[TPSS] Na2BrCl [P4/mmm]: calculated band gap = 4.9 eV
[GGA-PBE] BaAlSiH [P3m1], (11-20) surface, 4.3-Å-thick slab (remark: doubtful: it includes the strain energy of another functional's geometry): surface energy = 0.8 J/m2
[GGA-PBE] Na2Re2AsP [P4mm], point defect Te_{P}, +3% (001) epitaxial strain, dopant fraction 1/4: lattice constant a = 4.085 Å, lattice constant c = 7.149 Å, mean distance from the doped site to its 4 nearest neighbours = 2.688 Å, change in volume per atom = 1.668 %
[GGA-PBEsol] Al6P3As2Sb [C2], (100) surface, 12.0-Å-thick slab: calculated smallest direct gap = 0.808 eV